When rhombohedral CaHfO3 in R-3c, No. 167 is calculated with r2SCAN, the total-energy difference E − E_Imma is 6.27 meV/atom.